| Formula | Space group | Case | Functional | Remark | Result |
|---|---|---|---|---|---|
| ordered Mg₀.₄Cd₀.₆Se | R3̄m | under +1.8% shear between [11̄00] and [112̄0] | HSE06 | - | nearest-neighbor distance averaged over all atoms 2.772 angstrom; minimum distance from Se to its nearest neighbors 2.742 angstrom; maximum first-shell bond length around selenium 2.849 angstrom |
| Zn₂HgBeMg₂Te₆ | C2 | under +2.25% shear between [100] and [010] | r2SCAN | - | nearest-neighbor distance averaged over all atoms 2.616 angstrom; minimum distance from Te to its nearest neighbors 2.467 angstrom; maximum first-shell bond length around tellurium 2.846 angstrom |
| PtRhWV | Pmmm | under +4.5% shear between [100] and [001] | r2SCAN | - | nearest-neighbor distance averaged over all atoms 2.665 angstrom; minimum distance from Pt to its nearest neighbors 2.665 angstrom; maximum first-shell bond length around platinum 2.787 angstrom |
| SnRuLu | P4/nmm | with the lattice vectors of LaRuSn | r2SCAN | - | nearest-neighbor distance averaged over all atoms 2.827 angstrom; mean distance d_avg of the 10 nearest atoms from the Lu site 3.190 angstrom |
| Zn₅CdS₄Se₂ | P3m1 | under +3.38% shear between [112̄0] and [11̄00] | HSE06 | - | nearest-neighbor distance averaged over all atoms 2.388 angstrom; minimum distance from Cd to its nearest neighbors 2.529 angstrom; maximum first-shell bond length around cadmium 2.577 angstrom |
| ScAgCuCd | F-43m | on the lattice of ScAgCuIn | r2SCAN | - | nearest-neighbor distance averaged over all atoms 2.843 angstrom; mean distance d_avg of the 8 nearest atoms from the Cd site 2.843 angstrom |
| ordered SrI₀.₅Br₁.₅ | P4̄m2 | with the lattice vectors of Ba₂IBr₃ | r2SCAN | - | nearest-neighbor distance averaged over all atoms 3.401 angstrom; mean distance d_avg of the 8 nearest atoms from the Sr site 3.417 angstrom |
| ordered Mg₀.₅Hg₀.₅Te | R3m | with the lattice vectors of MgCdTe₂ | r2SCAN | - | nearest-neighbor distance averaged over all atoms 2.808 angstrom; mean distance d_avg of the 4 nearest atoms from the Hg site 2.841 angstrom |
| AgNi₃Co₂ | P4/mmm | +1.5% (001) biaxial strain, out-of-plane dimension fixed | r2SCAN | - | nearest-neighbor distance averaged over all atoms 2.471 angstrom; minimum distance from Ni to its nearest neighbors 2.429 angstrom; maximum first-shell bond length around nickel 2.775 angstrom |
| Sn₂HfGeO₈ | C2/m | with the lattice vectors of HfTi₂GeO₈ | r2SCAN | - | nearest-neighbor distance averaged over all atoms 1.918 angstrom; mean distance d_avg of the 6 nearest atoms from the Sn site 2.012 angstrom |
| RbN₃ | P4/mmm | with the lattice vectors of CsN₃ | HSE06 | - | nearest-neighbor distance averaged over all atoms 1.712 angstrom; mean distance d_avg of the 8 nearest atoms from the Rb site 3.320 angstrom |
| Fe₂GaV | P4/mmm | with the lattice vectors of VGaRu₂ | r2SCAN | doubtful | nearest-neighbor distance averaged over all atoms 2.589 angstrom; mean distance d_avg of the 8 nearest atoms from the Fe site 2.589 angstrom |
| K2TaSCl5 | I4mm | on the lattice of Rb2TaSCl5 | r2SCAN | - | nearest-neighbor distance averaged over all atoms 2.631 angstrom; mean distance d_avg of the 12 nearest atoms from the K site 3.581 angstrom |
| PbRhTa | F4̄3m | with the lattice vectors of TaRhSn | r2SCAN | - | nearest-neighbor distance averaged over all atoms 2.668 angstrom; mean distance d_avg of the 4 nearest atoms from the Pb site 2.668 angstrom |
| AlGa₅P₄Sb₂ | Pmm2 | +1.5% (001) biaxial strain, out-of-plane dimension fixed | HSE06 | - | nearest-neighbor distance averaged over all atoms 2.446 angstrom; minimum distance from Ga to its nearest neighbors 2.385 angstrom; maximum first-shell bond length around gallium 2.633 angstrom |
| La3Au3SbP2H3 | R3 | on the lattice of La3Au3SbAs2H3 | HSE06 | - | nearest-neighbor distance averaged over all atoms 2.193 angstrom; mean distance d_avg of the 3 nearest atoms from the P site 2.524 angstrom |
| TaScBa₂O₆ | I4/m | with the lattice vectors of Sr₂ScTaO₆ | PBEsol | - | nearest-neighbor distance averaged over all atoms 2.141 angstrom; mean distance d_avg of the 8 nearest atoms from the Ba site 2.832 angstrom |
| MgZnO2 | C222 | on the lattice of CdZnO2 | r2SCAN | - | nearest-neighbor distance averaged over all atoms 2.078 angstrom; mean distance d_avg of the 4 nearest atoms from the Mg site 2.077 angstrom |
| ordered AlAs₀.₅Sb₀.₅ | R3m | under uniaxial strain of +1% in the [112̄0] direction, other dimensions fixed | r2SCAN | - | nearest-neighbor distance averaged over all atoms 2.523 angstrom; minimum distance from As to its nearest neighbors 2.469 angstrom; maximum first-shell bond length around arsenic 2.546 angstrom |
| AlTiO₃ | R3̄ | with the lattice vectors of TiRuO₃ | r2SCAN | - | nearest-neighbor distance averaged over all atoms 1.976 angstrom; mean distance d_avg of the 6 nearest atoms from the Al site 1.995 angstrom |
| Sc3In2GaN6 | P3m1 | +3.38% shear strain between [1-100] and [0001] | r2SCAN | - | nearest-neighbor distance averaged over all atoms 2.071 angstrom; minimum distance from In to its nearest neighbors 2.136 angstrom; maximum first-shell bond length around indium 2.188 angstrom |
| Mg₂Pb₂S₃Se | R3̄m | with the lattice vectors of Pb₂Cd₂S₃Se | r2SCAN | - | nearest-neighbor distance averaged over all atoms 2.843 angstrom; mean distance d_avg of the 6 nearest atoms from the Mg site 2.746 angstrom |
| PtSr₂Se | P4/mmm | - | r2SCAN | - | nearest-neighbor distance averaged over all atoms 3.105 angstrom; a 4.391 angstrom; unit-cell parameter c 6.215 angstrom; mean distance d_avg of the 6 nearest atoms from the Sr site 3.106 angstrom |
| γ′-AlNi₃ | - | under uniaxial strain of +2% in the [001] direction, other dimensions fixed | r2SCAN | - | nearest-neighbor distance averaged over all atoms 2.493 angstrom; minimum distance from Ni to its nearest neighbors 2.493 angstrom; maximum first-shell bond length around nickel 2.518 angstrom |
| In2Sb2SeSTe4 | P2/m | on the lattice of Bi2Sb2SeSTe4 | r2SCAN+D3(BJ) | - | nearest-neighbor distance averaged over all atoms 2.925 angstrom; mean distance d_avg of the 6 nearest atoms from the In site 2.955 angstrom |
| Zn₃Cd₃Te₅Se | Cm | with the lattice vectors of Pb₃Zn₃Te₅Se | r2SCAN+rVV10 | - | nearest-neighbor distance averaged over all atoms 2.580 angstrom; mean distance d_avg of the 4 nearest atoms from the Cd site 2.921 angstrom |
| Ca₂BaO₃ | Immm | with the lattice vectors of BaSr₂O₃ | HSE06 | - | nearest-neighbor distance averaged over all atoms 2.498 angstrom; mean distance d_avg of the 6 nearest atoms from the Ca site 2.593 angstrom |
| PtRuSc₂ | P4/mmm | +3% (100) biaxial strain, out-of-plane dimension fixed | PBEsol | - | nearest-neighbor distance averaged over all atoms 2.814 angstrom; minimum distance from Sc to its nearest neighbors 2.796 angstrom; maximum first-shell bond length around scandium 3.371 angstrom |
| Hg₂Cd₄S₄TeSe | P1 | +4.5% (001) biaxial strain, out-of-plane dimension fixed | r2SCAN | - | nearest-neighbor distance averaged over all atoms 2.642 angstrom; minimum distance from Cd to its nearest neighbors 2.595 angstrom; maximum first-shell bond length around cadmium 2.881 angstrom |
| InCa₂KBr₆ | R3 | with the lattice vectors of KSr₂InBr₆ | r2SCAN | - | nearest-neighbor distance averaged over all atoms 3.030 angstrom; mean distance d_avg of the 6 nearest atoms from the Ca site 2.967 angstrom |
| NbMo | Fd3̄m | with the lattice vectors of TaNb | r2SCAN | - | nearest-neighbor distance averaged over all atoms 2.861 angstrom; mean distance d_avg of the 8 nearest atoms from the Mo site 2.861 angstrom |
| ZnRu₃V₂ | P4/mmm | under uniaxial strain of -2.4% in the [001] direction, other dimensions fixed | r2SCAN | - | nearest-neighbor distance averaged over all atoms 2.528 angstrom; minimum distance from Zn to its nearest neighbors 2.611 angstrom; maximum first-shell bond length around zinc 2.991 angstrom |